Simulation summary

formula; case; method; remark; Arrhenius desorption energy E_des of the gaseous product, T = 250 °C [eV]; log10(k_des/s⁻¹) of the gaseous product at 250 °C
methyl-terminated amorphous SiO2 with residual OH (2.8 Si-CH3 and 1.4 OH per nm²), a model of SiOCH; reaction OH* + imidazole → N2C3H3* + H2O, 1.45 nm² cell, gas at 10 Pa; transition-state theory on optB88-vdW//r²SCAN+rVV10; "not checked against measurements; one patch of a glass that a learned potential made; the slab may have a lower form"; 0.43; 10.9
amorphous Si3N4 with surface densities of 4.3 NH2 and 4.3 NH per nm²; "reaction C11H19O2* + H2 → Hthd + H* at a full inhibitor layer of 2,2,6,6-tetramethyl-3,5-heptanedione (enol) (bound by Hthd + NH2* → C11H19O2* + NH3; 1.7 per nm²), 1.16 nm² cell, gas at 10 Pa"; transition-state theory on optB88-vdW//r²SCAN+rVV10; "r2SCAN+rVV10 missed its lab check on layers' densities and losses; its edge-sharing tetrahedra may be unusually reactive; one patch of a glass that a learned potential made; the slab has a lower form"; 1.02; 8.4